{"compound": "Ag₂Zn₈Ga", "space_group": "C2/m", "system": "(001) face, 6.3 Å film", "method": "DFT-PBEsol", "surface energy [J/m²]": 1.08}
{"compound": "SnSb₂Te₄", "space_group": "R3̄m", "system": "W dopant on a Sb site, 1 in 8", "method": "rVV10", "net spin moment of the cell [μB]": 3, "largest spin moment on one atom [μB]": 1.757}
{"compound": "AgAu₃In₄O₈", "space_group": "R3̄m", "method": "SevenNet-l3i5+D3(BJ) (machine-learned potential)", "volume [Å³ per atom]": 15.1}
{"compound": "YNi₂Sb₂", "system": "slab cut parallel to the (100) plane, about 9 Å thick (on the ordered crystal's own axes), with Pd for the outermost Ni", "method": "HSEsol", "density of states within about 0.2 eV of the Fermi level [states/eV per atom]": 0.421}
{"compound": "LiAg₄Zn₄", "space_group": "I4/mmm", "method": "DFT (LDA)", "computed band gap [eV]": 0.00}
{"compound": "ZrIrP", "space_group": "P-62m", "system": "(10-10) surface, 22.1 Å film", "method": "r2SCAN+SOC", "density of states within about 0.2 eV of the Fermi level [states/eV per atom]": 0.492}
{"compound": "Ba₂Mg₃Ag", "space_group": "R3̄m", "system": "Zr dopant on a Ba site, 1 in 8", "method": "r2SCAN+SOC", "density of states within about 0.4 eV of the Fermi level [states/eV per atom]": 0.832}
{"compound": "MgO2", "space_group": "Pa-3", "system": "Br substituting for O, 1 in 32", "method": "DFT-PBEsol", "substitution energy [eV]": 3.57}